{"compound": "palladium silicide PdSi", "space_group": "Pnma", "system": "Si_i center", "method": "PBEsol + transition-state theory with r2SCAN vibrations", "remark": "the same calculation in r2SCAN missed its lab check on diffusion in compounds; its lowest form is Si on Pd's site plus Pd interstitial", "log10 of the defect's own diffusion coefficient in cm²/s at 300 °C (along c)": -7.6}
{"compound": "titanium silicide TiSi", "space_group": "Pnma", "system": "V_Si center", "method": "PBEsol + transition-state theory with r2SCAN vibrations", "remark": "the same calculation in r2SCAN missed its lab check on diffusion in compounds", "log10 of the defect's own diffusion coefficient in cm²/s at 300 °C (along a)": -25.4}
{"compound": "TiSi2(001) surface Si vacancy (C49, Si/Ti-terminated)", "system": "ideal truncation of the bulk crystal", "method": "RPBE + transition-state theory with r2SCAN vibrations", "remark": "the same calculation in r2SCAN missed its lab check on pure metals' adatoms; this ideal face wouldn't be stable in equilibrium", "log10 of the defect's own diffusion coefficient in cm²/s at 300 °C (along [100])": -9.4, "log10 of the surface mass-transport diffusivity δD in cm³/s at 100 °C (along [100], stoichiometric crystal)": -32.9, "log10 of the surface mass-transport diffusivity δD in cm³/s at 300 °C (along [100], stoichiometric crystal)": -24.9, "log10 of the surface mass-transport diffusivity δD in cm³/s at 400 °C (along [100], stoichiometric crystal)": -22.7}
{"compound": "Al5W intermetallic", "space_group": "P6_322", "system": "W–vacancy pair on the Al sublattice", "method": "r2SCAN + transition-state theory with r2SCAN vibrations", "remark": "this method missed its lab check on diffusion in compounds; a lower path may exist", "log10 of the defect's own diffusion coefficient in cm²/s at 300 °C (in the basal plane)": -19.9}
{"compound": "CuAl intermetallic", "space_group": "C2/m", "system": "Al_i center, lattice parameter β = 125 deg", "method": "PBEsol + transition-state theory with r2SCAN vibrations", "remark": "the same calculation in r2SCAN missed its lab check on diffusion in compounds; its lowest form is Al on Cu's site plus Cu interstitial", "log10 of the defect's own diffusion coefficient in cm²/s at 300 °C (along b)": -9.6}
{"compound": "Ni5Al3 intermetallic", "space_group": "Cmmm", "system": "V_Al center, in the setting with a < b", "method": "PBEsol + transition-state theory with r2SCAN vibrations", "remark": "the same calculation in r2SCAN missed its lab check on diffusion in compounds", "log10 of the defect's own diffusion coefficient in cm²/s at 300 °C (along b)": -19.8}
{"compound": "the Si adatom on Si-terminated B20 RhSi(110)", "system": "ideal cut, lowest-energy termination", "method": "RPBE + transition-state theory with r2SCAN vibrations", "remark": "the same calculation in r2SCAN missed its lab check on pure metals' adatoms", "log10 of the defect's own diffusion coefficient in cm²/s at 300 °C (along [001])": -7.5, "log10 of the surface mass-transport diffusivity δD in cm³/s at 100 °C (along [001], stoichiometric crystal)": -27.1, "log10 of the surface mass-transport diffusivity δD in cm³/s at 300 °C (along [001], stoichiometric crystal)": -20.7, "log10 of the surface mass-transport diffusivity δD in cm³/s at 400 °C (along [001], stoichiometric crystal)": -19.0}
{"compound": "yttrium silicide YSi", "space_group": "Cmcm", "system": "V_YV_Si", "method": "RPBE + transition-state theory with r2SCAN vibrations", "remark": "the same calculation in r2SCAN missed its lab check on diffusion in compounds; a lower path may exist", "log10 of the defect's own diffusion coefficient in cm²/s at 300 °C (along a)": -16.5}
{"compound": "AuAl(10-1) surface Al vacancy (P21/m, Al/Au-terminated)", "system": "ideally cut slab, termination of lowest surface energy, bulk cell with β = 92°", "method": "PBEsol + transition-state theory with r2SCAN vibrations", "remark": "the same calculation in r2SCAN missed its lab check on pure metals' adatoms; a lower path may exist; a lower form of the defect may exist; may depend on the cell's size; this ideal face wouldn't be stable in equilibrium", "log10 of the defect's own diffusion coefficient in cm²/s at 300 °C (along [010])": -5.4, "log10 of the surface mass-transport diffusivity δD in cm³/s at 100 °C (along [010], stoichiometric crystal)": -25.3, "log10 of the surface mass-transport diffusivity δD in cm³/s at 300 °C (along [010], stoichiometric crystal)": -19.9, "log10 of the surface mass-transport diffusivity δD in cm³/s at 400 °C (along [010], stoichiometric crystal)": -18.4}
{"compound": "Al3Ti intermetallic", "space_group": "I4/mmm", "system": "Al–vacancy pair on the Ti sublattice, Al3Ti-type structure", "method": "PBEsol + transition-state theory with r2SCAN vibrations", "remark": "the same calculation in r2SCAN missed its lab check on diffusion in compounds", "log10 of the defect's own diffusion coefficient in cm²/s at 300 °C (along c)": -36.2}
{"compound": "Al vacancy on Al/Nb-terminated D022 Al3Nb(112)", "system": "ideal truncation of the bulk crystal", "method": "r2SCAN + transition-state theory with r2SCAN vibrations", "remark": "this method missed its lab check on pure metals' adatoms; its lowest form is Nb vacancy plus Nb on Al's site; uses lower magnetic states in which it wasn't relaxed", "log10 of the defect's own diffusion coefficient in cm²/s at 300 °C (along [11-1])": -16.8, "log10 of the surface mass-transport diffusivity δD in cm³/s at 100 °C (along [11-1], stoichiometric crystal)": -52.8, "log10 of the surface mass-transport diffusivity δD in cm³/s at 300 °C (along [11-1], stoichiometric crystal)": -37.4, "log10 of the surface mass-transport diffusivity δD in cm³/s at 400 °C (along [11-1], stoichiometric crystal)": -33.2}
{"compound": "self-adatom on the (110) surface of face-centered cubic copper", "system": "ideal truncation of the bulk crystal", "method": "RPBE + transition-state theory with r2SCAN vibrations", "remark": "the same calculation in r2SCAN missed its lab check", "log10 of the defect's own diffusion coefficient in cm²/s at 300 °C (along [-110])": -4.7, "log10 of the surface mass-transport diffusivity δD in cm³/s at 100 °C (along [-110])": -17.5, "log10 of the surface mass-transport diffusivity δD in cm³/s at 300 °C (along [-110])": -14.7, "log10 of the surface mass-transport diffusivity δD in cm³/s at 400 °C (along [-110])": -14.0}